With r2SCAN+rVV10, we obtain for the reaction Ge2H6(g) → Ge2H5* + H* (dissociative adsorption) at two neighbouring rebonded atoms at a step's foot (bare Si and bare Si) on otherwise H-passivated Si(001)-2×1 surface with rebonded SB steps (A = 4.73 nm² per surface cell) a new Ge-Si bond length in the product of 2.39 Å and a new H-Si bond length in the product of 1.49 Å.